Calculated properties

Task: estimate the PBEsol result for La₂IrO₆ (P2₁/c).
Answer: energy of formation -2.31 eV/atom

Task: estimate the r2SCAN result for the neutral V(Mn) defect in Tb₂MnIr₃ (P6₃/mmc) (remark: 4f moments left out).
Answer: change of the net moment by a vacancy 2.83 μB

Q: What does TASK give for ordered Sn₀.₅Ge₀.₅O₂ (Cmmm)?
A: The computed excess of the least direct gap over the band gap in TASK is 0.00 eV.

When CoMn2O4 (spinel) is measured, the saturation moment per atom is 0.014 μB (4 K).
Task: estimate the r2SCAN+U result for CoMn₂O₄ (cobalt manganite) (I4₁/amd) (remark: the magnetic order is undecided).
Answer: largest atomic moment 3.33 μB, magnetisation 0.00 T and lead of parallel spins over the best other order -57 meV per magnetic atom